Simulation summary

[TASK] O interstitial near the SiO2–Si(111) interface, 2.5 Å into the Si from interface 2, bonded to 2 Si at charge 0 (remark: one site in one model; shallow levels aren't counted): q for all EF within the Si band gap = 0.00 e